| Compound | System | Method | Remark | Result |
|---|---|---|---|---|
| GaN (101̄0) surface, bare before adsorption, with 2.0 × 10¹⁴ Cl atoms/cm² adsorbed | reaction 1/2 Cl2(g) → Cl(surface), A = 0.99 nm² per surface cell | HSE06//r2SCAN+rVV10 | not checked against measurements | integral reaction energy at this coverage, averaged from zero coverage -1.44 eV |
| GaAs (110) surface, bare before adsorption, with 13.3 × 10¹⁴ Cl atoms/cm² adsorbed | reaction 1/2 Cl2(g) → Cl(surface), A = 1.35 nm² per surface cell | HSE06//r2SCAN+rVV10 | r2SCAN+rVV10 missed its lab check on metals; a rebuilt layer, which a real surface needn't reach | integral reaction energy at this coverage, averaged from zero coverage -1.44 eV; incremental reaction energy, averaged from 11.8 per nm² up to this coverage -1.25 eV |
| Ru(101̄0) surface carrying 8.7 adsorbed iodine atoms per nm², with no termination before adsorption | reaction 1/2 I2(g) → I(surface), A = 0.92 nm² per surface cell | RPBE//r2SCAN+rVV10 | r2SCAN+rVV10 missed its lab check; its electronic state is in doubt; r2SCAN+rVV10's magnetism here may be an artefact | integral reaction energy at this coverage, averaged from zero coverage -1.22 eV; incremental reaction energy, averaged from 6.5 per nm² up to this coverage -0.07 eV |
| initially bare InP(110), after adsorbing 2.7 I per nm² | reaction HI(g) → I(surface) + 1/2 H2(g), 1.47 nm² cell | RPBE//r2SCAN+rVV10 | r2SCAN+rVV10 missed its lab check on metals; a rebuilt layer, which a real surface needn't reach | integral reaction energy at this coverage, averaged from zero coverage -0.89 eV |
| Ag(100) surface carrying 6.0 adsorbed oxygen atoms per nm², with no termination before adsorption | reaction 1/2 O2(g) → O(surface), A = 1.33 nm² per surface cell | RPBE//r2SCAN+rVV10 | r2SCAN+rVV10 missed its lab check | integral reaction energy at this coverage, averaged from zero coverage -0.15 eV; incremental reaction energy, averaged from 3.0 per nm² up to this coverage 0.04 eV |
| initially bare tetragonal SrTiO3(001), TiO2-ended, after replacing 5.0 O per nm² by 2 Cl each | reaction O(surface) + Cl2(g) → 2 Cl(surface) + 1/2 O2(g), 1.21 nm² cell | r2SCAN+rVV10 | not checked against measurements; a rebuilt layer, which a real surface needn't reach | integral reaction energy at this coverage, averaged from zero coverage -0.98 eV |
| initially bare Si-Co-Si-trilayer-terminated CoSi₂(111) after adsorption of 0.9 I per nm² | reaction I(g) → I(surface), A = 1.10 nm² per surface cell | rev-vdW-DF2//r2SCAN+rVV10 | not checked against measurements | integral reaction energy at this coverage, averaged from zero coverage -2.57 eV |
| initially bare Rh(111), after adsorbing 12.1 I per nm² | reaction HI(g) → I(surface) + 1/2 H2(g), 0.75 nm² cell | r2SCAN+rVV10 | this method missed its lab check; a rebuilt layer, which a real surface needn't reach; r2SCAN+rVV10's magnetism here may be an artefact | integral reaction energy at this coverage, averaged from zero coverage -1.20 eV |
| Au(100) surface carrying 0.7 adsorbed sulfur atoms per nm², with no termination before adsorption | reaction 1/2 S2(g) → S(surface), A = 1.34 nm² per surface cell | RPBE//r2SCAN+rVV10 | r2SCAN+rVV10 missed its lab check | integral reaction energy at this coverage, averaged from zero coverage -0.76 eV |
| H-adsorbed rutile SnO₂(110), 9.3 H nm⁻², from the bare surface | reaction 1/2 H2(g) → H(surface), A = 1.29 nm² per surface cell | rev-vdW-DF2//r2SCAN+rVV10 | not checked against measurements; a rebuilt layer, which a real surface needn't reach; sensitive to the slab's thickness | integral reaction energy at this coverage, averaged from zero coverage -0.66 eV; incremental reaction energy, averaged from 6.2 per nm² up to this coverage -0.36 eV |
| Mo(211) surface carrying 2.1 adsorbed nitrogen atoms per nm², with no termination before adsorption | reaction NH3(g) → N(surface) + 3/2 H2(g), A = 0.97 nm² per surface cell | rev-vdW-DF2//r2SCAN+rVV10 | r2SCAN+rVV10 missed its lab check; its electronic state is in doubt; r2SCAN+rVV10's magnetism here may be an artefact | integral reaction energy at this coverage, averaged from zero coverage -0.73 eV |
| initially bare Ge(100), with buckled dimers (p(2×2)), after adsorbing 4.7 I per nm² | reaction HI(g) → I(surface) + 1/2 H2(g), 1.28 nm² cell | rev-vdW-DF2//r2SCAN+rVV10 | r2SCAN+rVV10 missed its lab check on metals | integral reaction energy at this coverage, averaged from zero coverage -1.41 eV |